Computed values

With harmonic transition-state theory on rev-vdW-DF2, we obtain for the reaction Al(C2H5)3* → Al(C2H5)2* + C2H5* on Al/Sc-terminated Al3Sc(111) precovered with 2.5 (Cp) per nm² (2.03 nm² cell) (remark: this method missed its lab check on clean surfaces' barriers; any barrier to entering the layer is left out; may be too fast, as any rise to the separated fragments isn't counted) a log10 of the reactive sticking coefficient at 300 °C, neglecting site blocking by the layer of -1.5.

Calculations on the reaction HCOOH* → HCO* + OH* on Rh(111) precovered with 3.0 PF3 per nm² (1.01 nm² cell) with harmonic transition-state theory on rev-vdW-DF2 (remark: this method missed its lab check on clean surfaces' barriers; the barrier may be too high, as the path starts above the reactants' lowest state; any barrier to entering the layer is left out) yield a log10 of the reactive sticking coefficient at 300 °C, neglecting site blocking by the layer of -2.6.

With harmonic transition-state theory on r²SCAN+rVV10//rev-vdW-DF2, we obtain for the reaction Ir(cod)(Cp)* → Ir(cod)* + (Cp)* on Ir(211) precovered with 7.7 O per nm² (1.82 nm² cell, cod: 1,5-cyclooctadiene) (remark: the same calculation in rev-vdW-DF2 missed its lab check on clean surfaces' barriers; any barrier to entering the layer is left out; DFT didn't follow the whole path; may be too fast, as any rise to the separated fragments isn't counted) a log10 of the reactive sticking coefficient at 300 °C, neglecting site blocking by the layer of 0.0.

With harmonic transition-state theory on RPBE//rev-vdW-DF2, we obtain for the reaction NbF5* → NbF4* + F* on Si-terminated NbSi2(10-12) precovered with 7.8 Cl per nm² (1.53 nm² cell) (remark: the layer has a lower arrangement that the search missed; the surface itself rearranges; counts from the reactant's rearranged layer; any barrier to entering the layer is left out; may be too fast, as any rise to the separated fragments isn't counted) a log10 of the reactive sticking coefficient at 300 °C, neglecting site blocking by the layer of -16.5.

With harmonic transition-state theory on RPBE//rev-vdW-DF2, we obtain for HF* dissociation to F* + H* on F-precovered (15.0 nm⁻²) Al-terminated Al₃Ti(110) (1.4 nm² cell) (remark: the layer has a lower arrangement that the search missed; the barrier may be too high, as the path starts above the reactants' lowest state; the surface itself rearranges; counts from the reactant's rearranged layer; the top may be too high, as its layer is in a higher form than the reactant's; may include a further rebuilding of the surface; a lower path, on which other bonds change too, may exist; the saddle is mainly another motion than the bond's breaking) a log10 of the reactive sticking coefficient at 300 °C, neglecting site blocking by the layer of -20.4.

Calculations on the decomposition of AlH(CH₃)₂* to Al(CH₃)₂* + H* over Al/Rh-terminated RhAl(110) in the presence of coadsorbed CH₃ (7.9 nm⁻²) (1.01 nm² cell) with harmonic transition-state theory on r²SCAN+rVV10//rev-vdW-DF2 (remark: the same calculation in rev-vdW-DF2 missed its lab check on clean surfaces' barriers; the surface itself rearranges; the layer rearranges into a higher form than its reference, and a lower one may exist; any barrier to entering the layer is left out) yield a log10 of the reactive sticking coefficient at 300 °C, neglecting site blocking by the layer of -1.7.

Calculations on SiH₂Cl₂* → SiHCl₂* + H* on Si-terminated IrSi(011) (b < a < c) with 5.1 F nm⁻² preadsorbed (1.57 nm² cell) with harmonic transition-state theory on RPBE//rev-vdW-DF2 (remark: any barrier to entering the layer is left out) yield a log10 of the reactive sticking coefficient at 300 °C, neglecting site blocking by the layer of -8.7.

With harmonic transition-state theory on optB88-vdW//rev-vdW-DF2, we obtain for the reaction SiHCl3* → SiCl3* + H* on Si-terminated Mo3Si(110) precovered with 16.3 O per nm² (1.35 nm² cell) (remark: the same calculation in rev-vdW-DF2 missed its lab check on clean surfaces' barriers; the surface itself rearranges; counts from the reactant's rearranged layer; the top may be too high, as its layer is in a higher form than the reactant's; the search may have missed a lower arrangement of the layer; may include a further rebuilding of the surface; only an estimate, as no saddle converged; may be too fast, as any rise to the separated fragments isn't counted) a log10 of the reactive sticking coefficient at 300 °C, neglecting site blocking by the layer of -9.0.

Calculations on the reaction Ru(hfac)2(CO)2* → Ru(CF3C(O)CC(CF3)O)(hfac)(CO)2* + H* on Ru(0001) precovered with 5.0 O per nm² (1.59 nm² cell, hfac: hexafluoroacetylacetonate) with harmonic transition-state theory on r²SCAN+rVV10//rev-vdW-DF2 (remark: the same calculation in rev-vdW-DF2 missed its lab check on clean surfaces' barriers; the barrier may be too high, as the path starts above the reactants' lowest state; any barrier to entering the layer is left out; may be too fast, as any rise to the separated fragments isn't counted) yield a log10 of the reactive sticking coefficient at 300 °C, neglecting site blocking by the layer of 0.0.

With harmonic transition-state theory on r²SCAN+rVV10//rev-vdW-DF2, we obtain for the reaction SiH3N(CH3)2* → SiH2N(CH3)2* + H* on Si-terminated NiSi2(111) precovered with 7.8 CO per nm² (1.15 nm² cell) (remark: the same calculation in rev-vdW-DF2 missed its lab check on clean surfaces' barriers; the layer has a lower arrangement that the search missed; the layer is metastable; any barrier to entering the layer is left out; may be too fast, as any rise to the separated fragments isn't counted) a log10 of the reactive sticking coefficient at 300 °C, neglecting site blocking by the layer of -6.5.

Calculations on the surface step Co(CO)₄(ads) → Co(CO)₃(ads) + CO(ads) on Co/Si-terminated CoSi(100) with a preadsorbed CH₃ coverage of 5.1 nm⁻² (1.17 nm² cell) with harmonic transition-state theory on RPBE//rev-vdW-DF2 (remark: the barrier may be too low, as DFT didn't follow the whole path; no saddle was found on the path; may be too fast, as any rise to the separated fragments isn't counted) yield a log10 of the reactive sticking coefficient at 300 °C, neglecting site blocking by the layer of -4.8.

Calculations on CH₃CH₂I* → C₂H₅* + I* on Mo(110) already carrying 10.7 × 10¹⁴ O adatoms/cm² (1.12 nm² cell) with harmonic transition-state theory on optB88-vdW//rev-vdW-DF2 (remark: the same calculation in rev-vdW-DF2 missed its lab check on clean surfaces' barriers; the layer has a lower arrangement that the search missed; the barrier may be too high, as the path starts above the reactants' lowest state; the layer rearranges into a higher form than its reference, and a lower one may exist; any barrier to entering the layer is left out) yield a log10 of the reactive sticking coefficient at 300 °C, neglecting site blocking by the layer of -0.3.